DFT results

Task: estimate the HSE06 (partly with r2SCAN force constants) + T-matrix and Boltzmann transport result for Ca$_\text{Si}$ in 3C-CSi [No. 216] (charge +1, 3 unpaired electrons, no free-carrier scattering, 1e20 defects/cm³) (remark: the same calculation in r2SCAN missed its lab check on dopants that give free carriers; leaves out scattering by the defect's spin or reorientation; may not be converged in the phonon mesh; from a small supercell, whose images affect the defect strongly).
Answer: LTC at room temperature with the defect modelled solely by its mass difference ΔM 451 W/m-K